First-principles data

bare Co(0001), surface Co atom (bonded to 9 Co, and to Al of the adsorbate; 0.2 Å above the adsorbate-free surface's top heavy atom; one of 2 alike) beside the adsorbed product of the step AlHMe2 → AlMe2* + H*, coverage 1.19 per nm²
functional: RPBE ΔSCF on r²SCAN+rVV10 geometries
remark: its lab check passed, but had no case like this; its calibration, in a metal, may not carry over; the product may have lower forms; about the mean of a spin-split line
BE(Co 2p3/2) relative to the Fermi edge with single-line experimental calibration: 778.16 eV